1. LaTiGe (P4/nmm), (100) surface, 8.2 Å film: MACE-MPA-0 (machine-learned potential) surface energy 1.14 J/m²
2. Ca2Ag (10-10) surface (P-62m), film 21.2 angstroms in thickness: r2SCAN surface energy 0.57 J/m²
3. Mg3Tb (Fm-3m), (110) surface, 5.1 Å film: MACE-MPA-0 (machine-learned potential) surface energy 0.75 J/m²
4. Ir3InAl2 (110) surface (P4/mmm), film 4.2 angstroms in thickness: r²SCAN+rVV10 (remark: doubtful: it includes the strain energy of another functional's geometry) surface energy 2.42 J/m²